gas-phase dissociative ionization e⁻ + WCl5(NHMe) → WCl4(NHMe)⁺ + Cl + 2 e⁻; ωB97M-V//ωB97X-D3(BJ) (remark: not checked against measurements); Eth (thermochemical, 0 K) 10.16 eV
gas-phase EI fragmentation SO2Br2 + e⁻ → [SO2Br]⁺ (rearrangement ion) + Br + 2e⁻; B2GP-PLYP-D3(BJ)//ωB97X-D3(BJ) (remark: not checked against measurements); Eth (thermochemical, 0 K) 11.51 eV
dissociative electron ionisation of an isolated SOF molecule into SO⁺, atomic fluorine and 2 outgoing electrons; CCSD(T)//ωB97X-D3(BJ) (remark: not checked against measurements); Eth (thermochemical, 0 K) 13.86 eV
gas-phase ion-pair formation e⁻ + Htfac → tfac⁺ (rearranged) + H⁻ + e⁻, parent molecule: trifluoroacetylacetone (enol), tfac: the neutral radical of the trifluoroacetylacetonato ligand; r2SCAN-D4//ωB97X-D3(BJ) (remark: not checked against measurements); Eth (thermochemical, 0 K) 12.26 eV
gas-phase dissociative electron attachment e⁻ + Ge(vinyl)4 → Ge(vinyl)3 + C2H3⁻; r2SCAN-D4//ωB97X-D3(BJ) (remark: not checked against measurements); Eth (thermochemical, 0 K) 2.81 eV
dissociative electron ionisation of an isolated InHF molecule into InF⁺, atomic hydrogen and 2 outgoing electrons; B2GP-PLYP-D3(BJ)//ωB97X-D3(BJ) (remark: not checked against measurements); Eth (thermochemical, 0 K) 10.62 eV
gas-phase CH3⁺ formation via e⁻ + CF3OCH3 → CF3O + CH3⁺ + 2e⁻, parent molecule: methyl trifluoromethyl ether; PBE0-D3(BJ)//ωB97X-D3(BJ); Eth (thermochemical, 0 K) 13.95 eV
gas-phase dissociative ionization e⁻ + GeF4(NCMe) → GeF4⁺ + MeCN + 2 e⁻, NCMe: acetonitrile; r2SCAN-D4//ωB97X-D3(BJ) (remark: not checked against measurements); Eth (thermochemical, 0 K) 14.65 eV
electron-impact fragmentation of HfCl2Br gas into the cation HfCl2⁺ and the atomic anion Br⁻; CCSD(T)//ωB97X-D3(BJ) (remark: not checked against measurements); Eth (thermochemical, 0 K) 8.76 eV
the gas-phase dissociative electron attachment e⁻ + HfCl3(StBu) → HfCl3⁻ + StBu; PBE0-D3(BJ)//ωB97X-D3(BJ) (remark: not checked against measurements); Eth (thermochemical, 0 K) 2.73 eV
dissociative electron ionisation of an isolated C2HCl3 molecule into CHClCCl⁺, atomic chlorine and 2 outgoing electrons, parent molecule: trichloroethylene; CCSD(T)//ωB97X-D3(BJ); Eth (thermochemical, 0 K) 12.49 eV
gas-phase dissociative ionization e⁻ + C6HF5 → C6HF4 (SMILES Fc1[c]cc(F)c(F)c1F) + F⁺ + 2 e⁻, parent molecule: pentafluorobenzene; PBE0-D3(BJ)//ωB97X-D3(BJ); Eth (thermochemical, 0 K) 22.66 eV
gas-phase CO⁺ formation via e⁻ + W(CO)5(N2) → W(CO)4(N2) + CO⁺ + 2e⁻; B2GP-PLYP-D3(BJ)//ωB97X-D3(BJ) (remark: not checked against measurements); Eth (thermochemical, 0 K) 16.03 eV
the gas-phase dissociative electron attachment e⁻ + AlH3(PMe3) → AlH2(PMe3) + H⁻; B2GP-PLYP-D3(BJ)//ωB97X-D3(BJ) (remark: not checked against measurements); Eth (thermochemical, 0 K) 3.03 eV
electron-induced ion-pair dissociation of gaseous CoCl2(PH3) into PH3⁺ and CoCl2⁻; PBE0-D3(BJ)//ωB97X-D3(BJ) (remark: not checked against measurements); Eth (thermochemical, 0 K) 8.05 eV
dissociative electron ionisation of an isolated SeOBr2 molecule into SeOBr⁺, atomic bromine and 2 outgoing electrons; B2GP-PLYP-D3(BJ)//ωB97X-D3(BJ) (remark: not checked against measurements); Eth (thermochemical, 0 K) 10.92 eV